Simulation summary

| Crystal | Space group | Case | Method | Remark | Result | experiment |
|---|---|---|---|---|---|---|
| rock-salt AgCl | Fm-3m | (001) surface, 5.4 Å film | PET-MAD-S 1.6 (machine-learned potential) | - | surface energy 0.19 J/m2 | - |
| Li1 Mn1 Nb1 O4 | P4_322 | fluorine at the oxygen position (F_O) (site 1 of 2), site fraction 1/16 | DFT (r2SCAN) | doubtful: it includes the strain energy of another functional's geometry | substitution energy 0.99 eV | - |
| Al7 As6 P1 | Cm | germanium at the aluminum position (Ge_Al) (site 1 of 4), site fraction 1/14 | DFT (PBEsol) | doubtful: it includes the strain energy of another functional's geometry | substitution energy 1.64 eV | - |
| Ag1 Cl2 Cu1 | P3m1 | - | hybrid DFT (HSE06) | - | theoretical smallest direct gap 2.046 eV | - |
| Ge2 Hf1 O8 Zr1 | I-4 | silicon at the germanium position (Si_Ge) (site 2 of 2), site fraction 1/4 | DFT (PBE) | - | theoretical widest gap near the Fermi level 4.006 eV; theoretical gap between filled and empty levels 4.006 eV | - |
| chalcopyrite beryllium silicon nitride | - | - | rSCAN | - | theoretical band gap 4.18 eV | - |
| Al1 As3 In2 | Cm | lead at the aluminum position (Pb_Al), site fraction 1/5 | DFT (PBEsol) | doubtful | substitution energy 1.51 eV | - |
| Ga5 In1 N6 | P31m | (10-10) slab, 9.7-Å-thick slab | HSE06@PBE | - | theoretical smallest direct gap 2.654 eV | - |
| Cd3 Cu1 Th8 | P422 | aluminum at the cadmium position (Al_Cd) (site 3 of 3), site fraction 1/6 | DFT (r2SCAN) | - | density of states within about 0.4 eV of the Fermi level 1.097 states/eV per atom | - |
| antifluorite lithium sulphide | Fm-3m | (110) slab, 6.1-Å-thick slab | hybrid DFT (HSE06) | - | electron affinity 1.91 eV | - |
| disodium sulfide | Fm-3m | (110) slab, 6.8-Å-thick slab | DFT (LDA) | - | surface energy 0.49 J/m2 | - |
| Al3 As4 B1 | R3m | (11-20) slab, 3.8-Å-thick slab | hybrid DFT (HSE06) | - | theoretical band gap 2.24 eV | - |
| Hf1 Se4 Zr1 | R-3m | - | DFT (r2SCAN) | - | formation energy -1.19 eV/atom | - |
| Cl1 Ga1 Te1 | Pnnm | 2D sheet, 1 layer thick | r²SCAN+D3(BJ)-ATM | - | hole mass (harmonic mean over directions) 0.304 m_e | - |
| yttrium orthoniobate | P2_1 | (001) slab, 15.8-Å-thick slab | DFT (PBE) | - | electron affinity 0.90 eV | - |
| Ba1 Sr1 | Pm-3m | - | DFT (r2SCAN) | - | density of states within about 0.4 eV of the Fermi level 1.491 states/eV per atom; shear modulus (Hill average) 5.21 GPa; Young's modulus (Hill average) 13.23 GPa; energy of mixing from Sr and Ba in the Im-3m structure 4.561 meV/atom; Poisson's ratio (Hill average) 0.270; longitudinal speed of sound in a polycrystal 2.315 km/s | - |
| MgZnO2 | R-3m | neutral Mg-on-Zn antisite, 64-atom cell, from the pure elements | DFT (PBEsol) | - | formation energy -2.84 eV | - |
| Hf1 O8 Ti1 Zr2 | Cmm2 | - | MACE-MPA-0 (machine-learned potential) | - | volume 12.5 Å³/atom | - |
| Ge2 Se1 Sn1 Te2 | P3m1 | - | PET-MAD-S 1.6 (machine-learned potential) | - | lowest optical phonon at the zone centre (negative if imaginary) 46.56 cm⁻¹ | - |
| C1 Ge1 Si4 | Imm2 | - | revPBE | - | density of states within about 0.2 eV of the Fermi level 0.033 states/eV per atom | - |
| Ge2 Pb1 Sn1 | Pmm2 | indium at the tin position (In_Sn), 12.5% In doping | DFT (PBEsol) | - | density of states within about 0.4 eV of the Fermi level 0.244 states/eV per atom | - |
| Al1 Mg1 | R-3m | - | DFT (r2SCAN) | - | density of states within about 0.4 eV of the Fermi level 0.405 states/eV per atom | - |
| rh-indium sesquioxide | - | - | DFT (PBEsol) | - | theoretical smallest direct gap 0.934 eV | In2O3 (cubic, Ia-3): band gap = 2.8 eV (direct) |
| Ga1 O3 Sc1 | R3c | - | DFT (PBE) | - | volume 11.0 Å³/atom | - |
| As2 Ga2 In1 Sb1 | P3m1 | neutral vacancy on the antimony sublattice (V_Sb), vs. pure elements, 24 atoms/cell | MACE-MPA-0 (machine-learned potential) | - | formation energy 2.16 eV | - |
| ε-iron monosilicide | P2_13 | (001) slab, 4.5-Å-thick slab | DFT (PBE) | doubtful | surface energy 2.00 J/m2 | - |
| Ge6 Mo1 W2 | C222 | - | PW91 | - | formation energy 0.09 eV/atom | - |
| WSTe | P-3m1 | neutral Te vacancy, under -2.25% of biaxial strain in the (0001) plane (on the ordered crystal's own axes), 24-atom cell | hybrid DFT (HSE06) | - | theoretical widest gap near the Fermi level 0.636 eV; theoretical gap between filled and empty levels 0.636 eV | - |
| Ir1 La1 Si3 | I4mm | (100) slab, 6.4-Å-thick slab | DFT (PBE) | - | work function 3.99 eV | - |
| P1 S3 Sn1 | R-3 | gallium at the tin position (Ga_Sn), site fraction 1/6 | hybrid DFT (HSE06) | - | theoretical widest gap near the Fermi level 0.642 eV; theoretical gap between filled and empty levels 0.454 eV; net spin moment of the cell 1 μB; largest spin moment on one atom 0.323 μB | - |
| C1 N2 Ta2 W1 | Amm2 | (010) slab, 17.5-Å-thick slab | DFT (r2SCAN) | - | work function 4.28 eV | - |
| Mo1 S6 Se2 W3 | Cm | 2D sheet, 2-layer stack | HSE03 | doubtful | electron affinity 4.26 eV | - |